DFT results

1. Ge (germanium), vanadium in an interstitial position, at the measured lattice, charge +2, spin 3/2, about Td symmetry, nucleus: Ge with 4 Ge at 2.44 to 2.52 Å and 1 V at 2.58 Å, 2.58 Å from the atom with the most spin, mean of 4 alike: DD-PBE0 on HSE06 geometries (remark: the isotropic part lacks core polarization) ⁷³Ge Fermi contact hyperfine interaction 4.10 MHz, uniaxial part (A∥ − A$_{iso}$)/2 of the Ge-73 hyperfine tensor 0.18 MHz